tetragonal LaAuAl$_{5}$ in P4/mmm | r²SCAN | reflectance at 450 nm: 61 % | reflectance at 550 nm: 57 % | reflectance at 633 nm: 56 % | reflectance at 650 nm: 57 %
cubic Ba$_{2}$ScInO$_{6}$ in Fm$\bar{3}$m | r²SCAN | reflectance at 450 nm: 3 % | reflectance at 550 nm: 0.0 % | reflectance at 633 nm: 41 % | reflectance at 650 nm: 41 %
orthorhombic Y$_{2}$Pt$_{2}$Sn in Cmmm | r²SCAN | reflectance at 450 nm: 47 % | reflectance at 550 nm: 52 % | reflectance at 633 nm: 46 % | reflectance at 650 nm: 45 %
tetragonal Ag$_{2}$Au$_{9}$In in P4/mmm | r²SCAN | reflectance at 450 nm: 49 % | reflectance at 550 nm: 64 % | reflectance at 633 nm: 88 % | reflectance at 650 nm: 89 %
tetragonal La$_{2}$PtGa$_{8}$ in P4/mmm | r²SCAN | reflectance at 450 nm: 68 % | reflectance at 550 nm: 68 % | reflectance at 633 nm: 64 % | reflectance at 650 nm: 63 %
Ti5Si2Sb2 in Cmce | r²SCAN | reflectance at 450 nm: 44 % | reflectance at 550 nm: 43 % | reflectance at 633 nm: 46 % | reflectance at 650 nm: 47 %
AgCo5S8 in F-43m | r²SCAN | reflectance at 450 nm: 40 % | reflectance at 550 nm: 42 % | reflectance at 633 nm: 41 % | reflectance at 650 nm: 41 %
RhIr2Pd in R-3m | r²SCAN | reflectance at 450 nm: 74 % | reflectance at 550 nm: 78 % | reflectance at 633 nm: 79 % | reflectance at 650 nm: 80 %